{"compound": "HgZn2S2Se", "space_group": "R3m", "method": "EV93", "electron effective mass [m_0]": 0.13}
{"compound": "Pb7SnTe8", "space_group": "Fm-3m, no. 225", "method": "PBEsol", "remark": "doubtful: the gap is so narrow that the bands may be inverted", "electron effective mass [m_0]": 0.11}